Computed values

Crystal	Space group	Case	Method	Result
In₂Ga₂P₃As	#42	Al_Ga, 1 out of 8	r2SCAN+D3(BJ)-ATM	substitution energy -0.44 eV
yttrium zirconium arsenide YZrAs	#129	(100)-oriented surface, 4.1 Å thick layer	r2SCAN	surface energy 1.42 J/m2